DFT results

an extra Be atom in hydrogenated amorphous silicon nitride (SiN:H) with 20% H, charge 0, mean over cells' lowest sites by r²SCAN+rVV10 on r²SCAN geometries (remark: not checked against measurements; the glass is a bond-switching model; the glass settled further in some cells; the guest binds to a flaw of the glass in some cells) => solution energy referenced to bulk Be -1.48 eV, solution energy with a gas-phase Be atom as reference -5.36 eV
Ta4N5 (space group I4/m), Sb(Ta), Δμi ≤ 0 and vacancy E_f ≥ 0 as the only bounds on the rich limits, no limits from other compounds by optB86b-vdW on r²SCAN geometries (remark: not checked against measurements) => dissolution energy of Sb from bulk Sb (Ta-rich) 6.70 eV, dissolution energy of Sb from bulk Sb (N-rich) 4.15 eV
IrO2 (space group P42/mnm), Ga(O), Δμi ≤ 0 and vacancy E_f ≥ 0 as the only bounds on the rich limits, no limits from other compounds by optB86b-vdW on r²SCAN geometries (remark: not checked against measurements) => dissolution energy of Ga from bulk Ga (Ir-rich) 2.99 eV, dissolution energy of Ga from bulk Ga (O-rich) 4.41 eV
Mo3Si (space group Pm-3n), Pd(Si) by DFT (r2SCAN) (remark: not checked against measurements) => solution energy of Pd relative to bulk Pd and bulk Si 1.54 eV
an extra Ge atom in amorphous Ni50Ta50, relaxed from the largest voids, mean over sites by DFT (r2SCAN) (remark: not checked against measurements; a learned potential made the glass) => solution energy referenced to bulk Ge -0.04 eV, transition-state solution energy for the easiest hop, relative to bulk germanium 1.21 eV
TiSi2 (space group Fddd), Re(Ti) by RPBE on r²SCAN geometries (remark: not checked against measurements) => solution energy of Re relative to bulk Re and bulk Ti 0.48 eV
TiC (space group Fm-3m), Li on Ti's site, rich limits set by the pure elements or spontaneous vacancies, ignoring other compounds by DFT (r2SCAN) (remark: not checked against measurements) => dissolution energy of Li from bulk Li (Ti-rich) 4.74 eV, dissolution energy of Li from bulk Li (C-rich) 3.93 eV
RuAl (space group Pm-3m), Bi substituting for Al by RPBE on r²SCAN geometries (remark: not checked against measurements) => solution energy of Bi relative to bulk Bi and bulk Al 2.94 eV